formula; case; theory; remark; isotropic ⁶⁹Ga hyperfine coupling a [MHz]; axial ⁶⁹Ga hyperfine coupling b (A∥ = a + 2b) [MHz]
wurtzite gallium(III) nitride; F-Fe pair (F_N–Fe_Ga), charge +1, spin 2, about Cs symmetry, nucleus: Ga with 4 N at 1.91 to 1.96 Å, 3.22 Å from the atom with the most spin, mean of 2 alike; PBEsol on HSE06 geometries; the isotropic part lacks core polarization; 19.1; 1.42